Calculated properties

Formula	Space group	System	experiment	Method	Remark	Result
tetragonal BaSrMg₂Si₂	P4mm	[100] axis strained uniaxially by -1.2%	-	BEEF-vdW	-	near-Fermi-level density of states (DOS, window half-width ≈ 0.2 eV) 0.083 states/eV per atom; strain energy 0.935 meV atom⁻¹; uniaxial stress (tension positive) -0.912 GPa
orthorhombic K₂LiBi	Cmcm	-	-	WC	-	formation energy per atom -0.5 eV/atom
tetragonal CdHgSSe	I-4m2	-	-	revTPSS	doubtful: it includes the strain energy of another functional's geometry	formation energy per atom -0.3 eV/atom
tetragonal Au₄Ga	I-42m	-	-	PET-OMat-S (machine-learned potential)	-	V/N 19 Å³/atom
orthorhombic sodium bismuth sulfide	Cmmm	-	-	PET-MAD-S 1.6+D3(BJ) (machine-learned potential)	-	formation energy per atom -1.0 eV/atom
tetragonal SrPtGa₆	P4/mmm	-	-	WC	-	near-Fermi-level density of states (DOS, window half-width ≈ 0.2 eV) 0.316 states/eV per atom
tetragonal YScS	P4/nmm	-	-	r²SCAN	-	mass per unit volume 4.574 g/cm3; average distance from each atom to its closest neighbor 2.823 Å; a-axis length 3.930 Å; c-axis lattice parameter 7.803 Å; mean S-site bond distance (CN = 9) 2.863 Å
orthorhombic Cu₂ZnSiTe₄	Ama2	-	Cu2ZnSiTe4 (stannite, I-42m): band gap 1.47 eV (300 K, direct)	PBE0	-	theoretical VBM–CBM gap 1.7 eV
rhombohedral aluminum carbide	R-3m	+2.4% shear deformation between [1-100] and [11-20]	unstrained Al4C3 (R-3m): band gap 3.0 eV (approximate value)	HSE	-	theoretical VBM–CBM gap 2.0 eV
Cs3RhF6	C2/m	+1% uniaxial strain along [010]	-	r²SCAN	doubtful	average electron effective mass 2.21 m_0
hexagonal MnFe₆Ge₆	P6/mmm	[11-20] axis strained uniaxially by -2%	-	r²SCAN	-	a-axis length 5.010 Å; c-axis lattice parameter 8.128 Å; mass per unit volume 7.867 g/cm3; average distance from each atom to its closest neighbor 2.508 Å; minimum first-shell distance around Mn 2.753 Å; first-shell Mn bond distance (max.) 3.217 Å
tetragonal Zn₂N	P4₂/mnm	-	-	BLYP	without LO-TO splitting	top zone-centre optical mode 368 cm-1